DFT results

intermediate in the aqueous cleavage of the Si-O bond of Si(OH)3-OH by water, 1 further explicit water, in pure water, associative path; at this point: adduct by ωB97M-V/SMD//B3LYP-D4 -> Si-O Wiberg bond order (bond to the leaving group) 0.64, intrinsic atomic orbital charge on the central Si 1.89 e, intrinsic atomic orbital charge on the leaving O -0.95 e
Ti(N(CH$_3$)$_2$)4* ⟶ Ti(N(CH$_3$)$_2$)3* + N(CH$_3$)$_2$* over Si/Ti-terminated Ti$_5$Si$_3$(0001) by rev-vdW-DF2 (remark: the program warned about an electronic state) -> Ti-N distance in the transition state (breaking bond) 2.80 Å, magnitude of the transition state's imaginary frequency (rigid slab) 89 cm-1, net Bader charge on the adsorbate in the transition state -0.62 e, zero-point correction to the forward barrier -0.12 eV